Simulation summary

We ran PBEsol ΔSCF on r2SCAN+rVV10 geometries on a surface O atom (bonded to 2 Si; 2.3 Å below the surface's top heavy atom; one of 4 alike) of OCH$_{3}$-functionalized α-cristobalite SiO$_{2}$(101) (4.9 groups/nm²) (remark: its lab check passed, but had no case like this) and found that its vacuum-referenced O 1s core-level binding energy calibrated against one experimental peak is 537.05 eV and its O 1s BE shift from the substrate signal is 0.19 eV.